Calculations on Ba2OI2 (space group Ibam) (at 300 K) with r²SCAN+rVV10 yield a frequency below which heat is carried in 100 nm grains (50%) of 39 cm-1 and a frequency below which heat is carried in 100 nm grains (90%) of 255 cm-1.